According to HISS, Cu2 Ge4 Nb1 V1 (space group P4mm) has a density of states N(E) averaged over approximately E_F ± 0.4 eV of 0.165 states/eV per atom.